DFT results

formula & space group & case & theory & remark & result \\
\hline
potassium aurate & C2/m & - & RPA@r²SCAN & - & formation energy -0.8 eV per atom \\
Ni₂CoMnTe₈ & C2/m & - & r²SCAN+rVV10 & not the ground state & volume 24 Å³ per atom \\
Zn₂HgCd₃Te₆ & P3m1 & at 1.5 GPa & PET-OMat-S (machine-learned potential) & - & lowest optical phonon at the zone centre (negative if imaginary) 16.17 cm⁻¹ \\
AgCu₂ScY₂O₆ & C2 & - & DFT (PBEsol) & - & formation energy -2.4 eV per atom \\
defect chalcopyrite CdGa2Se4 & I-4 & - & DFT-LDA & - & formation energy -0.6 eV per atom \\
HfSi₂C₃ & P3m1 & - & rev-vdW-DF2 & doubtful & electron effective mass 0.68 electron masses \\
Sn₃As₂S₆ & P3̄ & - & DFT (r2SCAN) & - & elastic constant C33 53.50 GPa; elastic constant C44 20.71 GPa; Poisson's ratio (Hill average) 0.331; longitudinal speed of sound in a polycrystal 3.482 km/s; transverse speed of sound in a polycrystal 1.752 km/s; elastic Debye temperature 198.4 K \\
Ag₂BaSe₂ & I4₁/amd & - & DFT (PBEsol) & - & lowest optical phonon at the zone centre (negative if imaginary) 10.92 cm⁻¹ \\